* amorphous InGaZnO4 of low density (5.24 g/cm³), O atom (bonded to 1 In, 1 Ga and 1 Zn; 3.82 Å from the defect) at interstitial H (charge -1; as H on metal; nearest metals Ga at 1.5 Å, Zn at 2.7 Å, Ga at 2.8 Å, Ga at 3.0 Å and In at 3.0 Å): DFT (r2SCAN) (remark: such values missed their lab check; a learned potential made the glass; usually not the lowest form at this charge) NQCC C_Q for ¹⁷O 6.18 MHz, asymmetry η_Q of the quadrupole coupling tensor 0.61